Simulation summary

At the PBEsol on rescaled r2SCAN geometries level, the Mn–Mn solute pair (both atoms on Ru lattice sites) in hexagonal ruthenium (Ru) [P6_3/mmc] (supercell size 96 sites, actual separation 4.69 Å, lattice-site separation 4.69 Å, 2 shared neighboring host atoms, ↑↓ spin configuration) (remark: the same calculation in r2SCAN missed its lab check on indium's pairs in Cu and Ag; the functionals find different magnetic states) shows an E_bind (> 0 attractive, < 0 repulsive) of 0.014 eV.